Within PET-OMAD-S (machine-learned potential), the (010) Ge2N2O surface in No. 36 (11.7 Å film) is found to have a surface energy γ of 1.6 J/m^2.
Within GGA-PBEsol, the (010) PtInSn surface in No. 59 (4.5 Å film) is found to have a surface energy γ of 0.9 J/m^2.
the (11-20) HfMoN2 surface in No. 187 (7.4 Å film) was studied in PET-OMat-S (machine-learned potential), where its surface energy γ equals 1.1 J/m^2.
Within GGA-PBE, the (11-20) Pb3S2Se surface in No. 164 (6.3 Å film) is found to have a surface energy γ of 0.6 J/m^2.
Within GGA-PBE, the (100) ordered Sn0.6Ge0.4 surface in No. 127 (12.0 Å film) is found to have a surface energy γ of 0.3 J/m^2.
the (110) ordered Mg0.6Zn0.4O surface in No. 139 (8.5 Å film) was studied in rigid-ion Morse (force field), where its surface energy γ equals 1.1 J/m^2.
the (11-20) ordered In0.2Ga0.6Al0.2P surface in No. 160 (5.9 Å film) was studied in PET-OMat-S (machine-learned potential), where its surface energy γ equals 0.7 J/m^2.
The (100) surface of Au3Bi in Pmmn (6.8 Å film) was studied in GGA-PBE (remark: doubtful: it includes the strain energy of another functional's geometry), where its surface energy γ equals 0.6 J/m^2.
The (100) surface of TiO2-II in Pbcn (9.0 Å film) was studied in MACE-MPA-0+D3(BJ) (machine-learned potential), where its surface energy γ equals 1.5 J/m^2. Experiment gives TiO2 (rutile, P42/mnm) a mean surface energy of 2.2 J/m² (surface enthalpy).
Within MEAM (force field), the (111) surface of L12 TiCo3 in Pm-3m (10.2 Å film) is found to have a surface energy γ of 2.4 J/m^2.
Within r2SCAN meta-GGA, the (100) surface of ZrTa5C6 in C2/m (4.8 Å film) (remark: doubtful: it includes the strain energy of another functional's geometry) is found to have a surface energy γ of 3.8 J/m^2.
Within GGA-PBE, the (001) surface of KSbS2 in C2/c (5.9 Å film) is found to have a surface energy γ of 0.1 J/m^2.
Within DFT-LDA, the (110) IrNiSi2 surface in No. 25 (4.5 Å film) (remark: doubtful: it includes the strain energy of another functional's geometry) is found to have a surface energy γ of 1.7 J/m^2.
Within GGA-PBE, the (010) copper indium telluride surface in No. 12 (4.1 Å film) is found to have a surface energy γ of 0.1 J/m^2.
the (110) B1 lead telluride surface (9.3 Å film) was studied in r2SCAN meta-GGA (remark: doubtful: it includes the strain energy of another functional's geometry), where its surface energy γ equals 0.3 J/m^2.
Within PET-OMAD-S (machine-learned potential), the (001) PtPb4 surface in No. 68 (10.0 Å film) is found to have a surface energy γ of 0.6 J/m^2.
Within GGA-PBEsol, the (10-10) Ta2NbC3 surface in No. 164 (8.2 Å film) is found to have a surface energy γ of 3.6 J/m^2.
the (110) Ta2VC3 surface in No. 139 (4.4 Å film) was studied in GGA-PBE (remark: doubtful: it includes the strain energy of another functional's geometry), where its surface energy γ equals 1.6 J/m^2.
the (0001) α-gallium(III) oxide surface (13.5 Å film) was studied in GGA-PBEsol, where its surface energy γ equals 1.1 J/m^2.
The (100) surface of NiCu5 in C2/m (11.4 Å film) was studied in PET-OMat-S (machine-learned potential), where its surface energy γ equals 1.8 J/m^2.
the (100) Na2CdSnTe4 surface in No. 121 (4.1 Å film) was studied in GGA-PBEsol, where its surface energy γ equals 0.2 J/m^2.
The (101) surface of CoNiSi4 in P4/mmm (9.2 Å film) was studied in MACE-MPA-0 (machine-learned potential), where its surface energy γ equals 1.3 J/m^2.
the (100) ordered SrZr0.5Ti0.5O3 surface in No. 87 (11.2 Å film) was studied in GGA-PBE (remark: doubtful: it includes the strain energy of another functional's geometry), where its surface energy γ equals 0.9 J/m^2.
the (11-20) yttrium orthoaluminate surface in No. 167 (10.6 Å film) was studied in SevenNet-0 (machine-learned potential), where its surface energy γ equals 1.2 J/m^2.